First-principles data

We ran HISS on a Li₅NBr₂(010) slab [Immm] (14.9 Å thick film) and found that its E_vac − E_CBM is 1.47 eV.